## U3As4 in I-43d, Y substituting for U, 1 in 12
HSE06 results
remark: doubtful: the cells may be in different spin or electronic states, so their differences needn't come from the stated change
DOS within ~0.4 eV of EF: 0.149 states/eV per atom
spin polarization near EF: 43.32 %
maximum spin magnetic moment on a single atom: 1.886 Bohr magnetons

## Y3CuO in Cmcm
HSEsol results
DOS within ~0.4 eV of EF: 0.615 states/eV per atom

## Sc2Hf2Ir3 in R-3m
HSE06 results
DOS within ~0.4 eV of EF: 0.278 states/eV per atom

## Hf4RhZn in P4/mmm, Nb_Hf defect (13-fold site), 1 in 16
AM05 results
DOS within ~0.4 eV of EF: 0.672 states/eV per atom

## LaPt3B in P4mm, Au_Pt defect (9-fold site), 5.56% Au
HSEsol results
DOS within ~0.4 eV of EF: 0.198 states/eV per atom

## TaNb2MoCo8 in P3m1, Rh substituting for Co (site 2 of 4), 1 in 24
PBEsol results
DOS within ~0.4 eV of EF: 1.479 states/eV per atom
spin polarization near EF: -3.43 %
maximum spin magnetic moment on a single atom: 0.478 Bohr magnetons

## La13Zn2 in P-1, Au_Zn defect, 1 in 4
HSE06 results
DOS within ~0.4 eV of EF: 1.090 states/eV per atom

## SrMg11Pt in P-1, Pt_Mg (q = 0) defect (next to 8 Mg and 2 Pt), 26-atom cell
HSE06 results
DOS within ~0.4 eV of EF: 0.423 states/eV per atom